Simulation summary

crystal, space group, theory, result
Er2Mg3Ru, "P4/mmm, tetragonal", r²SCAN, interband ε2 (0.5 eV) 33; interband ε2 (0.75 eV) 27; interband ε2 (1 eV) 38; interband ε2 (1.25 eV) 36; interband ε2 (1.5 eV) 38; interband ε2 (2 eV) 21
La2CuAu4Al3, "P-4m2, tetragonal", r²SCAN, interband ε2 (3 eV) 7.0; interband ε2 (5 eV) 7.5
Ag3CdF7, "Cm, monoclinic", HSE, sizes of the largest moments within atomic spheres (Ag) 0.57 μB; sizes of the largest moments within atomic spheres (F) 0.14 μB
HgAlSeBr, "P3m1, trigonal", HSE, calculated band gap 2.2 eV
Pd3PtS4, "P4_2/m, tetragonal", r²SCAN, gap slope with pressure 8.6 meV/GPa; calculated gap slope with log volume -1.15 eV; calculated least direct gap slope with log volume -1.15 eV; hydrostatic bulk modulus 133 GPa
Nb2WO7F, "Cmmm, orthorhombic", r²SCAN+U, field gradient Vzz (F) 13.3 ×10²¹ V/m²; field gradient's asymmetry (F) 0.15
C16H8F3NS3, "P-1, triclinic", r²SCAN+rVV10, distance to the next valence band 0.00 eV
B2 CaCd, Pm-3m, r²SCAN, bulk modulus 35 GPa
C5H7Cl2N5O, Pnma, r²SCAN+rVV10, hole mass (along b) 1.5 m_e
LaIrBr, "P-3m1, trigonal", r²SCAN+rVV10, absorption of a small sphere in water (400 to 700 nm) 11 μm²/μm³; absorption of a small sphere in water (700 to 1350 nm) 3.3 μm²/μm³
Ti2AuZn, "P4/mmm, tetragonal", r²SCAN, states at Fermi level with spin-orbit coupling 0.59 per eV per atom
La3Ir2Ga4, C2/m, r²SCAN, plasma frequency 2.55 eV; rms Fermi velocity 2.83 ×10⁵ m/s; resistivity times mean free path 23.3 ×10⁻¹⁶ Ω m²; lowest plasma frequency 2.24 eV; highest plasma frequency 2.85 eV; resistivity times mean free path along best axis 20.0 ×10⁻¹⁶ Ω m²
NiAg2Au8, "C2/m, monoclinic", r²SCAN, nearest neighbours (Ni–Au) 2.79 Å; nearest neighbours (Au–Au) 2.80 Å; nearest neighbours (Ag–Au) 2.89 Å
Ca3In4Sn, "Cmcm, orthorhombic", r²SCAN, formation energy -0.6 eV/atom
MgGa2Se4, R-3m, r²SCAN+rVV10, nearest neighbours (Ga–Se) 2.31 Å; nearest neighbours (Mg–Se) 2.65 Å
ordered Mg0.5Zn2.5Pd, "Pbam, orthorhombic", r²SCAN, colour CIELAB (L*) 83; colour CIELAB (a*) 1; colour CIELAB (b*) 4; colour CIELAB (C*) 4